DFT results

ωB97M-V//ωB97X-D3(BJ) gives the removal of one iodine atom from an isolated MnI(CO)₂ molecule to leave Mn(CO)₂ (remark: not checked against measurements) a bond dissociation energy D_0 of 3.24 eV.

PBE0-D3(BJ)//ωB97X-D3(BJ) gives the BH<sub>2</sub> + H channel of gas-phase BH<sub>3</sub> dissociation (remark: not checked against measurements) a bond dissociation energy D_0 of 4.31 eV.

B2GP-PLYP-D3(BJ)//ωB97X-D3(BJ) gives the SiI<sub>2</sub> + H channel of gas-phase SiHI<sub>2</sub> dissociation (remark: not checked against measurements) a bond dissociation energy D_0 of 2.08 eV.

r2SCAN-D4//ωB97X-D3(BJ) gives the gas-phase dissociation AlH(NHtBu) → AlH + NHtBu (remark: not checked against measurements) a bond dissociation energy D_0 of 2.97 eV.

CCSD(T)//ωB97X-D3(BJ) gives the gas-phase dissociation RuO2(OH) → RuO2 + OH (remark: not checked against measurements; some of this molecule's thresholds have a large triples correction) a bond dissociation energy D_0 of 3.30 eV.

PBE0-D3(BJ)//ωB97X-D3(BJ) gives the gas-phase dissociation tBuI → CH3CICH3 + CH3 (parent molecule: tert-butyl iodide) (remark: not checked against measurements) a bond dissociation energy D_0 of 3.53 eV.

B2GP-PLYP-D3(BJ)//ωB97X-D3(BJ) predicts that the gas-phase dissociation Al(tBu)Cl2 → Al(tBu)Cl + Cl (remark: not checked against measurements) has a bond dissociation energy D_0 of 5.00 eV.

r2SCAN-D4//ωB97X-D3(BJ) predicts that the gas-phase dissociation TaCl5(NHMe2) → TaCl5 + HNMe2 (remark: not checked against measurements) has a bond dissociation energy D_0 of 1.27 eV.